We ran r2SCAN on cubic Pt-Al compound PtAl₂ in Fm3̄m, #225 (fluorite phase, (111)[112̄] shear deformation with the remaining strain components free to relax) (remark: past the first instability in r2SCAN) and found that its elastic strain energy per atom at a shear strain of 17.5% is 75.3 meV atom⁻¹, its elastic strain energy per atom at a shear strain of 21% is 106.5 meV atom⁻¹, its elastic strain energy per atom at a shear strain of 24.5% is 142.5 meV atom⁻¹, its elastic strain energy per atom at a shear strain of 28% is 182.6 meV atom⁻¹, its elastic strain energy per atom at a shear strain of 31.5% is 230.1 meV atom⁻¹ and its elastic strain energy per atom at a shear strain of 33% is 251.8 meV atom⁻¹. We ran r2SCAN on cubic Cu-Zn compound CuZn in Pm3̄m, #221 (pure shear stress on the (110) plane in the [11̄1] direction) and found that its elastic strain energy per atom at a shear strain of 7% is 2.3 meV atom⁻¹. When tetragonal barium titanium oxide BaTiO₃ in P4mm, #99 (tetragonal perovskite, [111] uniaxial tensile stress, remaining stresses relaxed to zero) is calculated with r2SCAN (remark: in r2SCAN the structure is unstable, or nearly so, even before it's strained), the E_strain at tensile strain ε = 1% is -1.7 meV atom⁻¹, the E_strain at tensile strain ε = 1.38% is -1.2 meV atom⁻¹, the E_strain at tensile strain ε = 1.75% is -0.5 meV atom⁻¹, the E_strain at tensile strain ε = 2.5% is 1.7 meV atom⁻¹, the E_strain at tensile strain ε = 5% is 14.7 meV atom⁻¹ and the E_strain at tensile strain ε = 7.5% is 34.8 meV atom⁻¹. We ran r2SCAN on cubic aluminum phosphide AlP in F4̄3m, #216 (pure shear stress on the (111) plane in the [11̄0] direction) and found that its elastic strain energy per atom at a shear strain of 1.4% is 0.5 meV atom⁻¹, its elastic strain energy per atom at a shear strain of 3.5% is 3.3 meV atom⁻¹, its elastic strain energy per atom at a shear strain of 7% is 13.0 meV atom⁻¹, its elastic strain energy per atom at a shear strain of 10.5% is 29.0 meV atom⁻¹, its elastic strain energy per atom at a shear strain of 14% is 50.7 meV atom⁻¹ and its elastic strain energy per atom at a shear strain of 17.5% is 77.6 meV atom⁻¹. We ran r2SCAN on CoAl in Pm-3m (in hydrostatic tension) (remark: run without spin, though a magnetic state lies lower at the highest stress) and found that its strain energy at 12% mean linear strain is 624.4 meV atom⁻¹, its strain energy at 14% mean linear strain is 802.0 meV atom⁻¹, its strain energy at 16% mean linear strain is 989.3 meV atom⁻¹, its strain energy at 18% mean linear strain is 1183.0 meV atom⁻¹ and its strain energy at 20% mean linear strain is 1381.0 meV atom⁻¹. When RhAl in Pm-3m (in tension along [100], other stresses relaxed) is calculated with r2SCAN (remark: past the first instability in r2SCAN), the E_strain at tensile strain ε = 42.5% is 684.5 meV atom⁻¹, the E_strain at tensile strain ε = 45% is 753.3 meV atom⁻¹, the E_strain at tensile strain ε = 47.5% is 823.9 meV atom⁻¹, the E_strain at tensile strain ε = 50% is 895.8 meV atom⁻¹, the E_strain at tensile strain ε = 52.5% is 968.5 meV atom⁻¹ and the E_strain at tensile strain ε = 55% is 1041.4 meV atom⁻¹. When an ordered alloy with Mn on 1 of 8 Ga sites in GaAs in F-43m (neutral Ga7MnAs8 cell of symmetry F-43m, in shear on (111) along [11-2], other stresses relaxed) is calculated with r2SCAN, the elastic strain energy per atom at a shear strain of 1.4% is 0.4 meV atom⁻¹, the elastic strain energy per atom at a shear strain of 3.5% is 2.5 meV atom⁻¹, the elastic strain energy per atom at a shear strain of 7% is 9.5 meV atom⁻¹, the elastic strain energy per atom at a shear strain of 10.5% is 20.6 meV atom⁻¹, the elastic strain energy per atom at a shear strain of 14% is 35.5 meV atom⁻¹ and the elastic strain energy per atom at a shear strain of 17.5% is 54.0 meV atom⁻¹. We ran r2SCAN on hexagonal tantalum nitride TaN in P6̄m2, #187 (WC-type crystal, [21̄1̄3] tensile test, cell otherwise free to relax) (remark: past the first instability in r2SCAN) and found that its E_strain at tensile strain ε = 15% is 300.2 meV atom⁻¹, its E_strain at tensile strain ε = 17.5% is 376.8 meV atom⁻¹, its E_strain at tensile strain ε = 20% is 452.7 meV atom⁻¹ and its E_strain at tensile strain ε = 22.5% is 525.7 meV atom⁻¹. When cubic Cu in Fm3̄m, #225 (pure shear stress on the (111) plane in the [11̄0] direction) is calculated with r2SCAN, the elastic strain energy per atom at a shear strain of 1.4% is 0.3 meV atom⁻¹, the elastic strain energy per atom at a shear strain of 3.5% is 1.6 meV atom⁻¹, the elastic strain energy per atom at a shear strain of 7% is 6.2 meV atom⁻¹, the elastic strain energy per atom at a shear strain of 10.5% is 12.7 meV atom⁻¹, the elastic strain energy per atom at a shear strain of 12.2% is 16.3 meV atom⁻¹ and the elastic strain energy per atom at a shear strain of 14% is 20.0 meV atom⁻¹. When cubic Cu-Be compound CuBe in Pm3̄m, #221 (pure shear stress on the (110) plane in the [001] direction) is calculated with r2SCAN (remark: past the first instability in r2SCAN), the elastic strain energy per atom at a shear strain of 14% is 73.7 meV atom⁻¹, the elastic strain energy per atom at a shear strain of 17.5% is 108.9 meV atom⁻¹, the elastic strain energy per atom at a shear strain of 21% is 147.7 meV atom⁻¹, the elastic strain energy per atom at a shear strain of 24.5% is 187.4 meV atom⁻¹ and the elastic strain energy per atom at a shear strain of 28% is 226.3 meV atom⁻¹. We ran r2SCAN on a periodically ordered alloy containing 1 Sn_In per 8 In lattice sites in indium phosphide InP in F4̄3m, #216 (neutral In₇SnP₈ supercell, space group F4̄3m, uniaxial tension along [111], all other stress components relaxed) and found that its E_strain at tensile strain ε = 1% is 0.5 meV atom⁻¹, its E_strain at tensile strain ε = 2.5% is 3.5 meV atom⁻¹, its E_strain at tensile strain ε = 5% is 15.2 meV atom⁻¹, its E_strain at tensile strain ε = 7.5% is 35.3 meV atom⁻¹, its E_strain at tensile strain ε = 10% is 63.4 meV atom⁻¹ and its E_strain at tensile strain ε = 12.5% is 98.1 meV atom⁻¹. When cubic Mo-Al compound Mo₃Al in Pm3̄n, #223 (structure type Cr₃Si, shear plane (001), shear direction [110], other σij = 0) is calculated with r2SCAN, the elastic strain energy per atom at a shear strain of 21% is 214.2 meV atom⁻¹, the elastic strain energy per atom at a shear strain of 24.5% is 282.7 meV atom⁻¹, the elastic strain energy per atom at a shear strain of 28% is 356.2 meV atom⁻¹, the elastic strain energy per atom at a shear strain of 31.5% is 432.1 meV atom⁻¹, the elastic strain energy per atom at a shear strain of 35% is 508.1 meV atom⁻¹ and the elastic strain energy per atom at a shear strain of 38.5% is 580.6 meV atom⁻¹.